DFT results

r²SCAN+D3(BJ) run on Zn5SeTe4 [R3m] finished: calculated lowest direct band-gap energy E_dir = 1.178 eV
HSE06@PBE run on cubic InP (110) surface [F-43m], 16.6 Å thick film finished: calculated lowest direct band-gap energy E_dir = 1.681 eV [measured: bulk InP (F-43m): band gap 1.35 eV (300 K)]